## rhombohedral CoZnSe2 [R3m, #160]
r2SCAN+rVV10 results
net magnetization: 0.00 μB/atom